Calculated properties

When a Si vacancy (charge -2; 7.7 Å into the Si0.5Ge0.5 from the interface; nearest its centre are Ge at 1.8 Å, Si at 1.9 Å and Ge at 2.0 Å) in a stack of coherently strained Si0.5Ge0.5 on (001) silicon is calculated with PBEsol on HSE06 geometries (remark: atoms' shifts narrowly missed their lab check; one small model of the interface; not converged with the cell's size), the initial-state Ge 2p binding-energy shift caused by the defect (one atom 3.7 Å from the defect's centre, the lower in value of 2 sorts there) is -0.43 eV, the initial-state Ge 2p binding-energy shift caused by the defect (one atom 3.7 Å from the defect's centre, the higher in value of 2 sorts there) is -0.37 eV, the initial-state Si 2p binding-energy shift caused by the defect (one atom 3.7 Å from the defect's centre) is -0.30 eV, the initial-state Ge 2p binding-energy shift caused by the defect (one atom 3.8 Å from the defect's centre) is -0.44 eV, the initial-state Si 2p binding-energy shift caused by the defect (mean over 3 atoms 3.9 Å from the defect's centre, the lower in value of 2 sorts there) is -0.52 eV and the initial-state Si 2p binding-energy shift caused by the defect (mean over 2 atoms 3.9 Å from the defect's centre, the higher in value of 2 sorts there) is -0.45 eV.